Calculated properties

A surface Ru atom (bonded to H, 6 Al and 4 Ru, and to C of the adsorbate; 0.1 Å above the adsorbate-free surface's top heavy atom; one of 2 alike) beside reacted GaMe3 (split into CH3Ga (on Ru), CH3 (on Ru) and CH3 (on Al and Ru)) on clean RuAl(110) slab (coverage 1.00 per nm²) was studied in r²SCAN ΔSCF on r²SCAN+rVV10 geometries (remark: its lab check passed, but had no case like this; its calibration, in a metal, may not carry over; other products may be lower), where its core-level Ru 3d5/2 binding energy (from the Fermi level, calibrated to one measured line) equals 278.77 eV.
Within RPBE ΔSCF on r²SCAN+rVV10 geometries, a surface Ru atom (bonded to O and 9 Ru, and to C of the adsorbate; 1.1 Å below the adsorbate-free surface's top heavy atom) beside intact adsorbed hexafluoroacetylacetone (enol) on (0001) face of ruthenium with 25% of its hcp hollows filled by oxygen in a 2×2 superstructure (coverage 0.99 per nm²) (remark: its lab check passed, but had no case like this) is found to have a core-level Ru 3d5/2 binding energy (from the Fermi level, calibrated to one measured line) of 280.04 eV and a core-level Ru 3d5/2 binding-energy shift (relative to the substrate's own line) of 0.05 eV.